Simulation summary

Calculations on cubic TaC with DFT (PBEsol) yield a K$_{0}$ of 346 GPa. Experimentally, TaC (Fm-3m) has a bulk modulus of 330 GPa (298 K, isothermal).

With PET-MAD-S 1.6 (machine-learned potential), we obtain for tetragonal Hf$_{2}$Zr$_{2}$CN$_{2}$ [I$\bar{4}$m2, #119] (superlattice with a 1 + 1 repeat) a K$_{0}$ of 183 GPa.

Calculations on tetragonal MnCoFe$_{2}$Al$_{8}$ [P4/mmm, #123] (superlattice with a 1 + 1 repeat) with DFT (PBEsol) yield a K$_{0}$ of 153 GPa.

With PET-OMAD-S (machine-learned potential), we obtain for rhombohedral Ta$_{4}$Nb$_{2}$Mo$_{3}$W$_{3}$ [R$\bar{3}$m, #166] (superlattice with a 1 + 1 repeat) a K$_{0}$ of 224 GPa.

Calculations on tetragonal CdAs$_{2}$ [I4$_{1}$22, #98] with DFT (PBEsol) yield a K$_{0}$ of 45 GPa.

Calculations on trigonal MgZnS$_{2}$ [P3m1, #156] (superlattice with a 3 + 3 repeat) with BLYP+U yield a K$_{0}$ of 55 GPa.

Calculations on monoclinic TaNbNi$_{3}$ [P2$_{1}$/m, #11] (superlattice with a 2 + 2 repeat) with MACE-MPA-0 (machine-learned potential) yield a K$_{0}$ of 171 GPa.

Calculations on hexagonal ZrPdGa [P6$_{3}$/mmc, #194] with DFT (PBEsol) yield a K$_{0}$ of 146 GPa.